DFT results

Q: What does r²SCAN+rVV10 give for Fd-3m ZnGa2O4(110) on Fd-3m ZnAl2O4(110)?
A: The work per unit area to separate the interface into two free surfaces is 4.56 J/m2, the minimum interfacial distance is 1.91 Å and the interfacial dipole is -0.121 eV.

Q: What does r²SCAN+rVV10 give for Fm3̄m KCl (100)/P4₂/mnm GeO₂ (100)?
A: The work per unit area to separate the interface into two free surfaces is 0.341 J/m2, the minimum interfacial distance is 2.69 Å and the interfacial dipole is -0.632 eV.

Q: What does r²SCAN+rVV10 give for P2₁/m HfS₃ (001)/P4₂/mnm GeO₂ (110)?
A: The work per unit area to separate the interface into two free surfaces is 0.287 J/m2, the minimum interfacial distance is 2.94 Å and the interfacial dipole is -0.106 eV.

Task: estimate the r²SCAN+rVV10 result for F4̄3m CuBr (110)/I4̄2d CuAlSe₂ (101), coincidence cell 2.
Answer: work per unit area to separate the interface into two free surfaces 0.457 J/m2, minimum interfacial distance 2.29 Å and interfacial dipole -0.560 eV

Q: What does r²SCAN+rVV10 give for Pm3̄m BaSnO₃ (110)/P4₂/mnm Bi₂MgO₆ (110)?
A: The work per unit area to separate the interface into two free surfaces is 1.81 J/m2, the minimum interfacial distance is 2.02 Å and the interfacial dipole is -1.13 eV.

Q: What does r²SCAN+rVV10 give for Pnma SrRuO₃ (100)/Fd3̄m Mg₂GeO₄ (110) (remark: this method failed a lab check: work of separation)?
A: The work per unit area to separate the interface into two free surfaces is 3.11 J/m2.

Task: estimate the r²SCAN+rVV10 result for Fm3̄m SrCl₂ (111)/Fm3̄m ZrO₂ (111).
Answer: work per unit area to separate the interface into two free surfaces 0.238 J/m2, minimum interfacial distance 2.57 Å and interfacial dipole 0.215 eV

Q: What does r²SCAN+rVV10 give for F4̄3m CdSe (111)A/P3₁21 Se (101̄0)?
A: The work per unit area to separate the interface into two free surfaces is 0.315 J/m2, the minimum interfacial distance is 3.08 Å and the interfacial dipole is 0.346 eV.

Task: estimate the r²SCAN+rVV10 result for Pm-3m TiIr3(110) on F-43m GaP(110) (remark: this method failed a lab check: work of separation).
Answer: work per unit area to separate the interface into two free surfaces 3.61 J/m2

Q: What does r²SCAN+rVV10 give for Pnma ZrPtGe (100)/Pnma CaTiO₃ (010) (remark: this method failed a lab check: work of separation)?
A: The work per unit area to separate the interface into two free surfaces is 3.40 J/m2.

Q: What does r²SCAN+rVV10 give for the Zr (0001)–Sc₂O₃ (110) interface (remark: this method failed a lab check: a work of adhesion's change between two substrates)?
A: The reversible work per unit area to separate the interface into two free surfaces is 1.84 J/m2, the work of adhesion Wad (at most 2γ_metal) is 1.84 J/m2 and the Young's contact angle is 93.3 deg.

Q: What does r²SCAN+rVV10 give for Fm3̄m LiBr (110)/I4mm BaSrTi₂O₆ (100) [perovskite (110)], coincidence cell 3?
A: The work per unit area to separate the interface into two free surfaces is 1.18 J/m2, the minimum interfacial distance is 1.80 Å and the interfacial dipole is -0.203 eV.

Task: estimate the r²SCAN+rVV10 result for Fm-3m CaF2(110) on P-4m2 AlInP2(100) [zincblende (110)].
Answer: work per unit area to separate the interface into two free surfaces 1.30 J/m2, minimum interfacial distance 1.80 Å and interfacial dipole -2.55 eV

Q: What does r²SCAN+rVV10 give for Pna2₁ ZnGeN₂ (100)/Pna2₁ ZnSiN₂ (100)?
A: The work per unit area to separate the interface into two free surfaces is 4.62 J/m2, the minimum interfacial distance is 1.75 Å and the interfacial dipole is 0.0814 eV.

Q: What does r²SCAN+rVV10 give for C2/c SrGa₄O₇ (100)/I4₁/amd ScPO₄ (110)?
A: The work per unit area to separate the interface into two free surfaces is 1.07 J/m2, the minimum interfacial distance is 1.91 Å and the interfacial dipole is -1.78 eV.

Q: What does r²SCAN+rVV10 give for P3̄m1 PtSe₂ (0001)/P2₁/c HfO₂ (101̄) (remark: this method failed a lab check: work of separation)?
A: The work per unit area to separate the interface into two free surfaces is 0.497 J/m2.

Task: estimate the r²SCAN+rVV10 result for Cmcm BaPd (010)/Fm3̄m KCl (100) (remark: this method failed a lab check: work of separation).
Answer: work per unit area to separate the interface into two free surfaces 0.492 J/m2

Task: estimate the r²SCAN+rVV10 result for I4₁/amd Mo₂N (001)/P6₃/mmc Ti (101̄0).
Answer: work per unit area to separate the interface into two free surfaces 4.91 J/m2, minimum interfacial distance 1.99 Å and work function of Mo₂N minus that of Ti -0.214 eV

Task: estimate the r²SCAN+rVV10 result for Pnma BiF₃ (100)/F4̄3m InP (111)B.
Answer: work per unit area to separate the interface into two free surfaces 1.02 J/m2, minimum interfacial distance 2.12 Å and interfacial dipole -0.627 eV

Q: What does r²SCAN+rVV10 give for 4H SiC (101̄0)/Pna2₁ ZnSiN₂ (100), coincidence cell 2?
A: The work per unit area to separate the interface into two free surfaces is 2.94 J/m2, the minimum interfacial distance is 1.63 Å and the interfacial dipole is -0.590 eV.

Task: estimate the r²SCAN+rVV10 result for Fm3̄m Li₂O (111)/I4/mmm Bi₂O₂Se (101), coincidence cell 3.
Answer: work per unit area to separate the interface into two free surfaces 0.530 J/m2, minimum interfacial distance 1.93 Å and interfacial dipole -0.770 eV

Q: What does r²SCAN+rVV10 give for P6₃/mmc GaS (0001)/F4̄3m GaSb (110)?
A: The work per unit area to separate the interface into two free surfaces is 0.184 J/m2, the minimum interfacial distance is 3.61 Å and the interfacial dipole is -0.0179 eV.

Task: estimate the r²SCAN+rVV10 result for F4̄3m CdS (110)/I4̄2d CuGaSe₂ (101).
Answer: work per unit area to separate the interface into two free surfaces 0.531 J/m2, minimum interfacial distance 2.18 Å and interfacial dipole 0.289 eV

Q: What does r²SCAN+rVV10 give for Pnma LaLuO₃ (001)/P6₃22 CaTa₄O₁₁ (101̄2)?
A: The work per unit area to separate the interface into two free surfaces is 2.04 J/m2, the minimum interfacial distance is 1.97 Å and the interfacial dipole is -1.69 eV.